(11-20)-oriented strontium subnitride surface in R-3m, t_film = 9.6 Å by DFT-PBEsol => average DOS within approximately ±0.2 eV of the Fermi level 0.413 states/eV per atom
SrAl4 in I4/mmm, (100) surface, 8.9 Å film by RPBE (remark: doubtful: it includes the strain energy of another functional's geometry) => surface energy γ 0.7 J/m^2
(110)-oriented rock-salt lead selenide surface in Fm-3m, t_film = 8.6 Å by HSEsol => EA 3.5 eV; vs experiment: PbSe (Fm-3m): electron affinity = 4.2 eV
(11-20)-oriented CdInAlO4 surface in R3m, t_film = 8.3 Å by BLYP => EA 4.4 eV